DFT results

Calculations on NiPtGe2 (P21/m) with r2SCAN yield an interband ε2 (3 eV) of 16 and an interband ε2 (5 eV) of 11. Calculations on LiLaSbH (P4/nmm) with r2SCAN yield a computed least direct gap with spin-orbit coupling of 0.37 eV.